Simulation summary

crystal  space group  theory  result
GaPtSi<sub>2</sub>  R-3m  r2SCAN meta-GGA  E<sub>f</sub> -0.37 eV/atom
Mn3CrTe6  P-31c  r2SCAN meta-GGA  μ0H_a (r2SCAN, self-consistent) 4.4 T; magnetic hardness parameter κ (self-consistent r2SCAN) 1.81; (BH)max upper limit (r2SCAN, self-consistent) 88 kJ/m³; magnetisation μ_0M computed with the r²SCAN functional 0.67 T
AlInSe<sub>2</sub>S  Cc  r2SCAN+rVV10  crystal density 4.22 g cm⁻³; cohesive energy E<sub>c</sub> 3.85 eV/atom
Fe<sub>3</sub>LaO<sub>6</sub>  Iba2  r2SCAN meta-GGA  magnetisation with non-collinear order allowed 0.05 T; stabilization energy of the lowest collinear or noncollinear state relative to the ferromagnet 274 meV per magnetic atom